Simulation summary

At the HLE16 level, Na₂LiWO₃Cl₃ (space group R3) (remark: doubtful) shows an orientationally averaged effective hole mass (harmonic average) of 1.718 m0.
At the DFT-HSE06 level, PtPd15 (space group P-6m2) (remark: doubtful: it includes the strain energy of another functional's geometry) shows an enthalpy of formation of 0.04 eV atom⁻¹.
According to PET-MAD-S 1.6 (machine-learned potential), ordered Pd₄Te₀.₅Se₀.₅ (space group C2) (under biaxial strain of +2% in the (001) plane, other dimensions fixed) has a strain energy of 11.52 meV atom⁻¹ and an avg. in-plane stress (+ = tension) of 5.432 GPa.
At the OFR2 level, Ni₂Co₃Ru₅ (space group Amm2) (ordered Amm2 structure with 40% unlike-atom pairs) shows an electron spin polarization in an energy window around EF of -24.86 % and a maximum spin magnetic moment on a single atom of 1.376 μB.
At the MACE-MPA-0 (machine-learned potential) level, HfTiFe₃P₂ (space group R3m) shows an elastic stiffness coefficient c44 of 92.77 GPa, a ν_VRH of 0.328, a longitudinal wave velocity of the polycrystalline aggregate of 6.186 km s⁻¹, a vt (polycrystal) of 3.131 km s⁻¹ and a Debye temperature from elastic constants of 449.2 K.
According to DFT-HSE06, CrFe₂Al (space group P4/mmm) (remark: without LO-TO splitting) has a highest-frequency Γ mode without LO–TO splitting of 409 cm⁻¹.
According to DFT-PBEsol, SrLaCd2Si2 (space group Pmma) has an enthalpy of formation of -0.43 eV atom⁻¹.
At the SevenNet-0 (machine-learned potential) level, WPt₆Zn (space group P4/mmm) (remark: without LO-TO splitting) shows a highest-frequency Γ mode without LO–TO splitting of 145 cm⁻¹.
According to rev-vdW-DF2, Hf₂SnS₄Te₂ (space group P3m1) ((0001) in-plane biaxial strain of -0.8%) has an average DOS within approximately ±0.2 eV of the Fermi level of 0.312 states/eV per atom, a strain energy of 1.528 meV atom⁻¹ and an avg. in-plane stress (+ = tension) of -0.903 GPa.
According to DFT-PBEsol, VNbO₄ (space group P4̄m2) has a mean atomic volume of 9.8 Å3/atom.
At the DFT (LDA) level, Co2Ga2Ge (space group P-3m1) shows an average DOS within approximately ±0.2 eV of the Fermi level of 0.654 states/eV per atom.
According to QSGW, KMg₄PAs₂ (space group P4/mmm) (under an applied pressure of 1 GPa) has a calculated VBM–CBM gap of 1.97 eV.
At the DFT-r2SCAN level, K₂CdGeSe₄ (space group I4̄) shows an orientationally averaged effective hole mass (harmonic average) of 0.736 m0 and a median energy of optical transitions of 5.569 eV.
According to DFT-r2SCAN, ordered Ge₂.₅Si₀.₅C₂ (space group Imm2) (under an applied pressure of 3 GPa) has a unit cell dimension a of 3.016 Å, a unit cell dimension b of 3.558 Å, a c-axis lattice parameter of 25.25 Å, a ρ_calc of 5.384 g/cc, an average distance from each atom to its closest neighbor of 1.968 Å and a minimum first-shell coordination distance d_min of Ge of 1.908 Å.
According to r²SCAN+D3(BJ)+SOC, Rb₂LaSbTe₃S (space group Pm) has a calculated minimum vertical band gap of 1.710 eV.
At the DFT-PBEsol level, Zr₂VMnGe₂ (space group P4̄m2) (remark: doubtful) shows a polycrystalline shear modulus in the Voigt-Reuss-Hill approximation of 73.12 GPa, a Young's modulus (Voigt–Reuss–Hill average) of 188.5 GPa, an elastic stiffness coefficient c11 of 203.7 GPa, an elastic stiffness coefficient c12 of 150.4 GPa, an elastic stiffness coefficient c13 of 86.34 GPa and an elastic stiffness coefficient c33 of 289.3 GPa.